Simulation summary

| Formula | Space group | Method | V/N [A^3/atom] |
|---|---|---|---|
| Na3Mo8N12 | C2/m, #12 | r²SCAN | 10.6 |
| H4TeO5 | C2/c, #15 | HSE06 | 9.7 |
| CsPd14AgBS2 | P1, #1 | GGA-PBEsol | 17.5 |
| Ba3(O2)7 | C2/m, #12 | r²SCAN+rVV10 | 15.0 |